According to HSE06 hybrid DFT, half-Heusler HfPtGe (space group F-43m) has a theoretical band gap of 1.54 eV.

At the rVV10 level, Ge2SSe3 (space group C2/m) shows a density of states within about 0.4 eV of the Fermi level of 0.408 states/eV per atom.